Calculated properties

When Ba2BiMn2Sb3 [Immm] (biaxial ε_∥ = +1.5%, (001) plane) is calculated with GGA-PBE, the largest atomic spin magnetic moment is 3.815 Bohr magnetons, the ΔE vs. the undeformed cell is 3.086 meV atom⁻¹ and the average in-plane stress (tensile positive) is 1.065 GPa.

We ran r²SCAN on CaMn3Ge4O12 [Im-3] and found that its largest atomic spin magnetic moment is 4.550 Bohr magnetons.

We ran PBE+U on the sodium chromium oxide Na6Cr7O14 [R-3] and found that its largest atomic spin magnetic moment is 2.950 Bohr magnetons.

When Cd2FeGe2O7 [P-421m] is calculated with r²SCAN, the largest atomic spin magnetic moment is 3.790 Bohr magnetons.

We ran HSE on alpha-MnTe [P63/mmc] and found that its largest atomic spin magnetic moment is 4.387 Bohr magnetons. Measurements on MnTe (P63/mmc) find an ordered moment of 5 μB (NiAs type, for Mn).

We ran r²SCAN on a sheet of TiCl3 and found that its largest atomic spin magnetic moment is 0.813 Bohr magnetons.

When the bismuth ruthenium aluminum oxide BiRuAl2O6 [R3] is calculated with HSE, the largest atomic spin magnetic moment is 0.598 Bohr magnetons.

When MnV2O6 (manganese(II) metavanadate) [C2/m] (at 16 GPa) is calculated with r²SCAN, the largest atomic spin magnetic moment is 4.148 Bohr magnetons.